With detailed balance with unit sticking on rev-vdW-DF2, we obtain for Mo(110) with adsorbed cyclo-CH(CH2CH3)CH2CH2CH2CH2 (remark: this method missed its lab check on binding energies) a desorption rate constant at 200 °C, log10(k/s⁻¹) of 8.5, a desorption rate constant at 300 °C, log10(k/s⁻¹) of 9.9 and a desorption rate constant at 400 °C, log10(k/s⁻¹) of 10.9.
With detailed balance with unit sticking on rev-vdW-DF2, we obtain for cod adsorbed on Rh(111) (cod: 1,5-cyclooctadiene) (remark: this method missed its lab check on binding energies) a desorption rate constant at 200 °C, log10(k/s⁻¹) of -3.5, a desorption rate constant at 300 °C, log10(k/s⁻¹) of 0.4 and a desorption rate constant at 400 °C, log10(k/s⁻¹) of 3.1.